{"compound": "the gas-phase oxidative addition WCp2 + H2S → WHCp2(SH)", "method": "ωB97X-D3(BJ)", "Δ‡S at 298 K and 1 bar (triplet path, vs. separated reactants) [J/(mol K)]": -135.8, "change in zero-point energy on going from the free reactants to the triplet transition state [kJ/mol]": 1.3}
{"compound": "an adlayer of iPr-amd on Al-terminated NiAl(100)", "system": "1.49 nm² cell, iPr-amd: N,N'-diisopropylacetamidinate", "method": "RPBE//rev-vdW-DF2", "remark": "not checked against measurements", "average formation energy per adsorbate at a coverage of 0.7 nm⁻², relative to gas-phase CH₄, NH₃ and H₂ [eV]": 7.10, "average formation energy per adsorbate at a coverage of 1.3 nm⁻², relative to gas-phase CH₄, NH₃ and H₂ [eV]": 7.29, "average formation energy per adsorbate at a coverage of 2.0 nm⁻², relative to gas-phase CH₄, NH₃ and H₂ [eV]": 8.04}
{"compound": "the reaction Ir(EtCp)* → Ir(cyclo[C(CH2CH2)CHCHCHCH])* + H* on Ir(100)", "method": "rev-vdW-DF2", "remark": "this method puts whole depositions too far uphill; an adsorbate's ring lies on the surface, and has nearly left its metal", "ΔE_rxn (species adsorbed separately) [eV]": -0.51}
{"compound": "H-covered Ag(111) at a coverage of 3.5 H atoms/nm², starting from the clean surface", "system": "cell area 0.86 nm²", "method": "RPBE//r2SCAN+rVV10", "remark": "r2SCAN+rVV10 missed its lab check on level shifts", "work function (WF) [eV]": 4.35, "modification-induced work function change, ΔΦ [eV]": 0.09}
{"compound": "clean (100) surface of TiN", "system": "S atom (bonded to Ti of the surface) of adsorbed atomic S, coverage 0.86 × 10¹⁴ cm⁻²", "method": "r2SCAN ΔSCF on r2SCAN+rVV10 geometries", "remark": "its lab check passed, but had no case like this; a bond of the surface opens", "BE(S 2p3/2) relative to the Fermi edge with single-line experimental calibration [eV]": 159.91}
{"compound": "single sulfur adatom supported on monolayer PtS₂ in the 1T phase", "method": "rev-vdW-DF2", "remark": "not checked against measurements", "atomic adsorption energy with respect to the isolated atom (negative means binding) [eV]": -2.457}
{"compound": "product complex (PC) for the ligand exchange BCl₂CH₂CH₃(g) + Zn(C₂H₅)₂(g) → BCl(CH₂CH₃)₂(g) + Zn(C₂H₅)Cl(g)", "system": "spin-zero state", "method": "ωB97X-D3(BJ)", "d(Zn–Cl) for the bond formed by the reaction [Å]": 2.32, "MBO(Zn–Cl) for the bond formed during the reaction": 0.58}
{"compound": "N diffusion along the coincidence interface of Mo(110) with N-terminated WC-type TaN(0001)", "system": "periodic interface cell with 15:14 surface cells, 0.4° between the lattices, TaN strain 1.4% × -0.7%", "method": "RPBE", "remark": "the same calculation in r2SCAN missed its lab check; an idealized interface", "N interstitial migration barrier along [1̄11] [eV]": 2.17, "N interstitial migration barrier along [11̄2] [eV]": 2.17}